DFT results

monoclinic Lu<sub>2</sub>NbO<sub>8</sub>Ta (space group P2, #3), (010) in-plane biaxial strain of -2.4% by MACE-MPA-0 (machine-learned potential) => E(ε) − E(0) 13.50 meV/atom, average of the two in-plane principal stresses (tension taken as positive) -7.285 GPa
zincblende CdSe, under uniaxial strain of +0.5% in the [110] direction by bond-order (force field) => E(ε) − E(0) 0.124 meV/atom, applied uniaxial stress (σ > 0 for tension) 0.253 GPa
gamma′-Fe<sub>3</sub>NPd, under biaxial strain of +2.4% in the (001) plane, other dimensions fixed by MACE-MPA-0 (machine-learned potential) => E(ε) − E(0) 12.68 meV/atom, average of the two in-plane principal stresses (tension taken as positive) 7.184 GPa
rocksalt PbTe, under uniaxial strain of +1.2% in the [001] direction by DFT (PBE) => E(ε) − E(0) 1.646 meV/atom, applied uniaxial stress (σ > 0 for tension) 1.223 GPa
tetragonal ordered Ba<sub>0.5</sub>Ca<sub>0.5</sub>TiO<sub>3</sub> (space group P4/mmm), [110] axis strained uniaxially by -1% by DFT (r2SCAN) => E(ε) − E(0) 1.251 meV/atom, applied uniaxial stress (σ > 0 for tension) -3.035 GPa
InGaO3 (space group Cm), -1% uniaxial strain along [010] by PET-MAD-S 1.6 (machine-learned potential) => E(ε) − E(0) 0.905 meV/atom, applied uniaxial stress (σ > 0 for tension) -2.390 GPa
WMo3N4 (space group P63mc), -2% biaxial strain in the (0001) plane by DFT (r2SCAN) (remark: doubtful) => E(ε) − E(0) 16.09 meV/atom
tetragonal GaInN<sub>2</sub> (space group P-4m2, #115), under uniaxial strain of -1% in the [100] direction by DFT (PBE) => E(ε) − E(0) 0.872 meV/atom, applied uniaxial stress (σ > 0 for tension) -1.979 GPa
monoclinic MoSe<sub>4</sub>Te<sub>4</sub>W<sub>3</sub> (space group Pm, #6), applied [001]–[010] shear of +1.2% by rVV10 => E(ε) − E(0) 0.168 meV/atom, τ<sub>shear</sub> 0.170 GPa
InI3 (space group P21/c), +3% biaxial strain in the (001) plane, other dimensions held by r2SCAN+D3(BJ) => E(ε) − E(0) 3.479 meV/atom, average of the two in-plane principal stresses (tension taken as positive) 0.394 GPa
trigonal C<sub>6</sub>Si<sub>5</sub>Sn (space group P3m1, #156), under uniaxial strain of -1% in the [0001] direction by GFN1-xTB (tight binding) => E(ε) − E(0) 1.422 meV/atom, applied uniaxial stress (σ > 0 for tension) -3.994 GPa
beta-ClCu, uniaxially strained by +2% along [1-100], zero transverse strain by GFN1-xTB (tight binding) => E(ε) − E(0) 1.962 meV/atom, applied uniaxial stress (σ > 0 for tension) 1.494 GPa
monoclinic GeO<sub>8</sub>SiSn<sub>2</sub> (space group P2/m, #10), under biaxial strain of -3% in the (001) plane, other dimensions fixed by DFT (PBEsol) => E(ε) − E(0) 33.17 meV/atom, average of the two in-plane principal stresses (tension taken as positive) -16.99 GPa
Fe6PtNi (space group P4/mmm), -1.5% biaxial strain in the (110) plane by EAM (force field) (remark: doubtful: it relaxed to a cell whose proportions differ from the given one's by over 8%) => E(ε) − E(0) 2.985 meV/atom, average of the two in-plane principal stresses (tension taken as positive) -2.725 GPa
Ba-122 (As<sub>2</sub>BaFe<sub>2</sub>), uniaxially strained by +1.6% along [001], zero transverse strain by PET-OMat-S (machine-learned potential) => E(ε) − E(0) 1.017 meV/atom, applied uniaxial stress (σ > 0 for tension) 0.935 GPa
monoclinic GeSi<sub>3</sub> (space group C2, #5), (001) in-plane biaxial strain of -3% by DFT (PBEsol) => E(ε) − E(0) 20.21 meV/atom, average of the two in-plane principal stresses (tension taken as positive) -4.945 GPa